formula	system	functional	remark	result
a free-standing (111) film of 3 cation layers cut from polar orthorhombic (Pca21) ZrO2	polar axis c, in-plane lattice relaxed, with areas as cut, bare, faces named by its polarization as cut	one-shot HSE06 on r2SCAN+rVV10 orbitals and geometries	not checked against measurements; the film left that phase as it relaxed, and what it became depends on the search; the k-mesh can miss a band edge	IE (positive polar face) 8.18 eV; ionisation energy I of the surface with negative bound charge 8.18 eV; depth of the conduction band minimum below the vacuum level of the positive polar face 2.44 eV; Eea (negatively polarised face) 2.44 eV; theoretical band-gap energy (counting any surface states) 5.7 eV
a free-standing (100) film of 6 cation layers cut from antipolar orthorhombic (Pbca) HfO2	indexed on a 10.0 × 5.2 × 5.0 Å cell, with 2 HF taken up on each face per 26 Å² cell	one-shot HSE06 on r2SCAN+rVV10 orbitals and geometries	this method missed its lab check; sensitive to the arrangement of H; the k-mesh can miss a band edge	bulk-referenced ionization potential (average of the two surfaces) 8.87 eV